Q: What does r2SCAN give for the (01-12) surface of LiTaO3 (R3c) (LiNbO3-type structure, 18.7 Å slab, relaxed in the 1×1 cell, cut between atomic planes 1.03 Å apart, with Li outermost on one side and O on the other) (remark: may depend on the slab's thickness; on a k-mesh that may miss the band edges)?
A: The calculated energy gap of the slab with surface states taken into account is 1.94 eV.

Task: estimate the r2SCAN result for the recoil ejection of F from the surface of GaN(0001) with 75% of a monolayer of F, counted per top Ga atom (kick along the outward normal to the F atom, which has 2 F-Ga bonds to the surface and lies 0.50 Å below the highest atom, 1.05 nm² cell at 0 K) (remark: on a coarse k-mesh that may miss the band edges).
Answer: calculated energy gap of the slab prior to the recoil event 2.51 eV

Q: What does r2SCAN give for the (1 0 1) facet of tetragonal SiO$_2$ (P4$_1$2$_1$2) (α-cristobalite structure, 16.1 Å slab, relaxed in the 1×1 cell, cut between atomic planes 0.43 Å apart, with O outermost on both sides) (remark: may depend on the slab's thickness; the slab may have begun to change phase, so it may depend on the thickness; the clean faces are a reconstruction, which may need heat to form; on a k-mesh that may miss the band edges)?
A: The calculated energy gap of the slab with surface states taken into account is 6.10 eV.